First-principles data

chlorine-modified reconstructed m-HfO2(001), with O replaced by 2 Cl (5.7 per 100 Å²), recoil ejection of HfCl2 from the surface, E_recoil = 3.963 eV applied to HfCl2 as a whole along the outward surface normal, 1 Hf-O and 2 Hf-Cl surface bonds, Hf 1.98 Å below the topmost atom, 1.06 nm² cell, 0 K, single trajectory, desorbing fragment = kicked atoms and any ligands dragged along, minus those lost by r²SCAN molecular dynamics (remark: may be off, as the trajectory didn't conserve energy well) -> magnetic moment within the departing fragment's atomic spheres (at 596.02 fs) 0.00 μB, magnetic moment within the departing fragment's atomic spheres (at 749.02 fs) 0.00 μB, magnetic moment within the departing fragment's atomic spheres (at 887.02 fs) 0.00 μB